Computed values

Compound & Space group & Theory & Result \\
\hline
BaTe (barium telluride) & P6₃/mmc & r2SCAN+rVV10 & Bader partial charge averaged over Ba sites 1.41 e; Bader partial charge averaged over Te sites -1.41 e \\
YCrSbO₆ & P3̄1c & r2SCAN+U & Bader partial charge averaged over Y sites 2.35 e; Bader partial charge averaged over Cr sites 2.11 e; Bader partial charge averaged over Sb sites 3.06 e; Bader partial charge averaged over O sites -1.25 e \\
SrAuGa₆ & P4/mmm & r2SCAN & Bader partial charge averaged over Sr sites 1.38 e; Bader partial charge averaged over Au sites -1.12 e; Bader partial charge averaged over Ga sites -0.04 e \\
TlBr₄ & C2/m & r2SCAN+rVV10 & Bader partial charge averaged over Tl sites 1.15 e; Bader partial charge averaged over Br sites -0.29 e \\
YMgTl & P-62m & r2SCAN & Bader partial charge averaged over Y sites 1.56 e; Bader partial charge averaged over Mg sites 1.37 e; Bader partial charge averaged over Tl sites -2.93 e \\
Fe₂Cl₁₃ & P1̄ & r2SCAN+U+rVV10 & Bader partial charge averaged over Fe sites 1.60 e; Bader partial charge averaged over Cl sites -0.25 e \\
langbeinite (sulfate of potash magnesia) & - & r2SCAN & Bader partial charge averaged over K sites 0.90 e; Bader partial charge averaged over Mg sites 1.80 e; Bader partial charge averaged over S sites 4.13 e; Bader partial charge averaged over O sites -1.48 e \\
Ac₂HgOsO₈ & C2/m & r2SCAN & Bader partial charge averaged over Hg sites 0.94 e; Bader partial charge averaged over Ac sites 2.37 e; Bader partial charge averaged over Os sites 2.96 e; Bader partial charge averaged over O sites -1.08 e \\
Eu₃Cu₈Sn₄ & P6₃mc & r2SCAN & Bader partial charge averaged over Eu sites 1.27 e; Bader partial charge averaged over Cu sites -0.25 e; Bader partial charge averaged over Sn sites -0.46 e \\
PbPdCl₄ & I4̄m2 & r2SCAN+rVV10 & Bader partial charge averaged over Pb sites 1.38 e; Bader partial charge averaged over Pd sites 0.67 e; Bader partial charge averaged over Cl sites -0.51 e \\
ScPd6Sn2 & C2/m & r2SCAN & Bader partial charge averaged over Sc sites 1.61 e; Bader partial charge averaged over Pd sites -0.46 e; Bader partial charge averaged over Sn sites 0.56 e \\
Tl(NH₃)₂Br & C2/c & r2SCAN+rVV10 & Bader partial charge averaged over Tl sites 0.64 e; Bader partial charge averaged over N sites -1.16 e; Bader partial charge averaged over H sites 0.40 e; Bader partial charge averaged over Br sites -0.72 e \\
BaPtAgSb₂ & P4/nmm & r2SCAN+rVV10 & Bader partial charge averaged over Ba sites 1.31 e; Bader partial charge averaged over Pt sites -1.09 e; Bader partial charge averaged over Ag sites -0.18 e; Bader partial charge averaged over Sb sites -0.02 e \\
Sc₂PoS₂ & Immm & r2SCAN+rVV10 & Bader partial charge averaged over Sc sites 1.80 e; Bader partial charge averaged over Po sites -1.02 e; Bader partial charge averaged over S sites -1.28 e \\
AmNi2GeP & I4mm & r2SCAN & Bader partial charge averaged over Am sites 1.32 e; Bader partial charge averaged over Ni sites -0.11 e; Bader partial charge averaged over Ge sites -0.27 e; Bader partial charge averaged over P sites -0.82 e \\
ZnCrAsO₆ & P4₂nm & r2SCAN+U & Bader partial charge averaged over Zn sites 1.47 e; Bader partial charge averaged over Cr sites 2.20 e; Bader partial charge averaged over As sites 2.90 e; Bader partial charge averaged over O sites -1.09 e \\